amorphous SiO2 with 4.1 OH per nm², Ru atom (in a molecule with no bond to the surface; bonded to 10 C) of intact adsorbed RuCp2, coverage 0.69 per nm²
functional: r2SCAN on r2SCAN+rVV10 geometries
remark: one small patch, and a learned potential made the glass; the surface is metastable, as it has a lower form
ground-state QTAIM charge of Ru: 0.53 e
net Bader charge of the core-ionized ruthenium atom, core-hole charge included: 0.32 e
Bader electrons gained by the adsorbate upon core-hole creation (overestimates the charge transfer): 0.08

clean Ru(0001) surface, surface Ru atom (bonded to 9 Ru, and to 2 C of the adsorbate; 0.1 Å above the adsorbate-free surface's top heavy atom; one of 2 alike) beside intact adsorbed 3-hexyne, adsorbate coverage of 0.99 per nm²
functional: r2SCAN on r2SCAN+rVV10 geometries
ground-state QTAIM charge of Ru: 0.13 e
net Bader charge of the core-ionized ruthenium atom, core-hole charge included: -0.18 e

Ru(0001)/amorphous HfO<sub>2</sub>/Ru(0001) stack, Ru atom (bonded to 9 Ru at 2.56 to 2.78 Å; in the electrode's outer plane) in a stack
functional: DFT (r2SCAN)
remark: one small model of the interface; the stack has a lower, rebuilt form
ground-state QTAIM charge of Ru: 0.06 e

1H-MoS<sub>2</sub> monolayer, free-standing, with two side-by-side S vacancies in the upper S plane and one Ru atom, at the site where it settles coming from above
functional: r2SCAN+rVV10
QTAIM charge of Ru: 0.12 e
site-projected moment of Ru (Hirshfeld scheme): 1.83 μB
total spin moment of the cell: 2 μB
nearest-neighbor Ru–Mo distance: 2.48 angstrom
nearest-neighbor Ru–S distance: 2.59 angstrom

niobium (Im-3m), Ru replacing Nb at the coherent twin interface with (112) twin plane, after in-plane rigid-body translation from the ideal configuration
functional: DFT (r2SCAN)
ruthenium Bader net charge at the nearest site to the fault plane: -1.43 e
nearest-neighbour distance of Ru at the site closest to the fault plane: 2.745 angstrom
Bader charge on Ru in the bulk-like region far from the fault: -1.48 e
shortest bond length of Ru in the bulk-like region away from the fault: 2.791 angstrom
defect relaxation volume away from the fault, in the bulk-like region: -5.8 Å^3

one Ru atom on free-standing graphene with a single C vacancy, at 6% biaxial tension, where it lands
functional: r2SCAN+rVV10
QTAIM charge of Ru: 0.69 e
site-projected moment of Ru (Hirshfeld scheme): 0.00 μB
total spin moment of the cell: 0 μB
nearest-neighbor Ru–C distance: 1.89 angstrom

rhodium (Fm-3m), Ru substituting for Rh at an intrinsic stacking fault (ISF) on (111)
functional: DFT (r2SCAN)
ruthenium Bader net charge at the nearest site to the fault plane: 0.23 e
nearest-neighbour distance of Ru at the site closest to the fault plane: 2.667 angstrom
Bader charge on Ru in the bulk-like region far from the fault: 0.24 e
shortest bond length of Ru in the bulk-like region away from the fault: 2.673 angstrom
defect relaxation volume away from the fault, in the bulk-like region: -0.3 Å^3

Ru on W's site in amorphous W2C, mean over sites
functional: DFT (r2SCAN)
remark: a learned potential made the glass
QTAIM charge of Ru: -0.10 e
Bader volume of Ru: 14.8 Å^3
local moment on the Ru atom: 0.0 μB
nearest-neighbor distance of Ru: 2.13 angstrom

clean (110)-oriented RuAl surface, surface Ru atom (bonded to 6 Al and 4 Ru, and to Cl of the adsorbate; 0.1 Å above the adsorbate-free surface's top heavy atom) beside intact adsorbed HCl, adsorbate coverage of 1.00 per nm²
functional: r2SCAN on r2SCAN+rVV10 geometries
remark: at best metastable, as a reacted form is lower
ground-state QTAIM charge of Ru: -1.61 e
net Bader charge of the core-ionized ruthenium atom, core-hole charge included: -1.45 e

an extra Ru atom in amorphous Ti42C17N41, relaxed from the largest voids, mean over sites
functional: DFT (r2SCAN)
remark: a learned potential made the glass
atoms-in-molecules (AIM) charge on Ru in its relaxed site: 0.18 e
volume enclosed by the zero-flux surfaces around Ru at its equilibrium site: 17.5 Å^3
Ru magnetic moment at the energy minimum: 0.0 μB
shortest interatomic distance from Ru after relaxation: 2.05 angstrom

ruthenium interstitial in amorphous Ti<sub>38</sub>B<sub>25</sub>N<sub>37</sub>, relaxation started from the biggest holes in the network, averaged over sites
functional: DFT (r2SCAN)
remark: a learned potential made the glass
atoms-in-molecules (AIM) charge on Ru in its relaxed site: 0.02 e
volume enclosed by the zero-flux surfaces around Ru at its equilibrium site: 16.1 Å^3
Ru magnetic moment at the energy minimum: 0.0 μB
shortest interatomic distance from Ru after relaxation: 2.07 angstrom

ruthenium interstitial in amorphous W<sub>36</sub>Si<sub>14</sub>N<sub>50</sub>, relaxation started from the biggest holes in the network, averaged over sites
functional: DFT (r2SCAN)
remark: a learned potential made the glass
atoms-in-molecules (AIM) charge on Ru in its relaxed site: 0.02 e
volume enclosed by the zero-flux surfaces around Ru at its equilibrium site: 17.1 Å^3
Ru magnetic moment at the energy minimum: 0.0 μB
shortest interatomic distance from Ru after relaxation: 2.06 angstrom

TiSi2 (Fddd), interstitial Ru
functional: DFT (r2SCAN)
q<sub>Bader</sub>(Ru): -2.10 e
atomic magnetic moment of ruthenium: 0.0 μB
Ω<sub>rel</sub>: 25.5 Å^3
shortest Ru-Si interatomic distance: 2.20 angstrom
shortest Ru-Ti interatomic distance: 2.55 angstrom

ruthenium interstitial in amorphous La<sub>2</sub>O<sub>3</sub>, charge state +2, averaged over cells
functional: DFT (r2SCAN)
remark: a learned potential made the glass; a saddle is unconfirmed
Bader charge of Ru at the migration saddle point: 0.94 e
net spin moment at the migration saddle point: 2 μB
first-neighbor distance of Ru at the saddle point for migration: 1.96 angstrom
network deformation energy of the glass in the activated state of the diffusion hop: 4.61 eV

ruthenium interstitial in amorphous AlN, charge state 0, averaged over cells
functional: DFT (r2SCAN)
remark: a learned potential made the glass
Bader charge of Ru in the initial state of the migration: -0.57 e
initial-state total magnetic moment for migration: 1.3 μB
shortest interatomic distance to Ru in the initial state of migration: 1.98 angstrom
strain energy of the glass in the initial state of migration: 3.43 eV

one ruthenium atom on an unsupported hexagonal BN monolayer with a 21.8° tilt boundary of five- and seven-membered rings, with N-N bonds, relaxed adsorption configuration, approached from below
functional: r2SCAN+rVV10
QTAIM charge of Ru: 0.74 e
site-projected moment of Ru (Hirshfeld scheme): 1.71 μB
total spin moment of the cell: 2 μB
nearest-neighbor Ru–N distance: 1.90 angstrom

an extra Ru atom in amorphous Ta2N, relaxed from the largest voids, mean over sites
functional: DFT (r2SCAN)
remark: a learned potential made the glass
net atomic charge of Ru from Bader analysis, saddle point of the easiest hop: -0.94 e
Bader volume of Ru at the transition state of the easiest hop: 19.7 Å^3
magnetic moment on Ru at the transition state for the lowest-energy-barrier hop: 0.0 μB
nearest-neighbour distance of Ru at the saddle point of the lowest-barrier hop: 2.23 angstrom

ruthenium interstitial in amorphous LaAlO<sub>3</sub>, total cell charge +3, mean over cells of the lowest-energy site
functional: DFT (r2SCAN)
remark: a learned potential made the glass
QTAIM charge of Ru: 1.42 e
total spin moment of the cell: 3 μB

Ru on Zr's site in amorphous Zr41Si11N48, mean over sites
functional: DFT (r2SCAN)
remark: a learned potential made the glass
QTAIM charge of Ru: 0.56 e
Bader volume of Ru: 16.6 Å^3
local moment on the Ru atom: 0.1 μB
nearest-neighbor distance of Ru: 2.11 angstrom

an extra Ru atom in amorphous W39Si23N38, relaxed from the largest voids, mean over sites
functional: DFT (r2SCAN)
remark: a learned potential made the glass
net atomic charge of Ru from Bader analysis, saddle point of the easiest hop: -0.01 e
Bader volume of Ru at the transition state of the easiest hop: 16.9 Å^3
magnetic moment on Ru at the transition state for the lowest-energy-barrier hop: 0.4 μB
nearest-neighbour distance of Ru at the saddle point of the lowest-barrier hop: 2.09 angstrom

niobium carbide (Fm-3m), point defect Ru<sub>Nb</sub>
functional: DFT (r2SCAN)
q<sub>Bader</sub>(Ru): 0.72 e
atomic magnetic moment of ruthenium: 0.0 μB
Ω<sub>rel</sub>: -2.3 Å^3
shortest Ru-C interatomic distance: 2.19 angstrom

ruthenium interstitial in amorphous InGaZnO<sub>4</sub>, charge state +4, averaged over cells
functional: DFT (r2SCAN)
remark: a learned potential made the glass
Bader charge of Ru in the initial state of the migration: 1.84 e
initial-state total magnetic moment for migration: 2 μB
shortest interatomic distance to Ru in the initial state of migration: 1.87 angstrom
strain energy of the glass in the initial state of migration: 7.50 eV

Ru adatom on free-standing O-doped 1H-MoTe<sub>2</sub> monolayer (one upper-face Te replaced by O), at the site where it settles coming from above
functional: r2SCAN+rVV10
QTAIM charge of Ru: 0.11 e
site-projected moment of Ru (Hirshfeld scheme): 0.00 μB
total spin moment of the cell: 0 μB
nearest-neighbor Ru–O distance: 1.95 angstrom
nearest-neighbor Ru–Mo distance: 2.17 angstrom
nearest-neighbor Ru–Te distance: 2.59 angstrom

tantalum nitride (P-6m2), vacancy-mediated Ru diffusion, replacing tantalum, with a tantalum-site vacancy as its partner
functional: DFT (r2SCAN)
q<sub>Bader</sub>(Ru) at the transition state: 0.34 e
transition-state ruthenium magnetic moment: 0.0 μB
relaxation volume at the saddle point: -1.2 Å^3
minimum Ru-N distance at the transition state: 2.17 angstrom
minimum Ru-Ta distance at the transition state: 2.66 angstrom